{"compound": "electron-impact ion-pair formation from gas-phase SiCl3Br giving SiCl3⁺ and Br⁻", "method": "ωB97M-V//ωB97X-D3(BJ)", "remark": "not checked against measurements", "thermochemical reaction threshold ΔE(0 K) [eV]": 8.43}
{"compound": "a-SiO2 with an OH site density of 4.1 sites/nm²", "system": "reaction SiMe2(nBu)(NMe2) → SiC8H21N(H)* (in which the surface's O-H bond parts, with what it took from the surface in brackets; SiMe2(nBu)(NMe2) = butyl(dimethylamino)dimethylsilane), 1.45 nm² cell", "method": "r2SCAN+rVV10", "remark": "not checked against measurements; one patch of a glass that a learned potential made; the slab has a lower form", "reaction energy before product desorption, relative to the separated reactants [eV]": -1.52}